{"formula": "amorphous InGaZnO4", "case": "O atom (bonded to 1 In and 2 Zn; 3.50 Å from the defect) at an O vacancy (charge +2; the missing O was bonded to 2 In and 1 Zn; nearest metals Zn at 2.0 Å, In at 2.1 Å, In at 2.3 Å, Zn at 2.7 Å and Zn at 3.1 Å)", "xc": "r2SCAN meta-GGA", "remark": "not checked against measurements; a learned potential made the glass; without the cell's charged background, about 0.2 eV higher per unit of positive charge; with the core hole its sign may differ", "initial-state chemical shift of the O 1s binding energy from its mean in the defect-free film [eV]": -0.53, "ΔEB(O 1s, initial state) with respect to the same site in the defect-free cell [eV]": 0.03}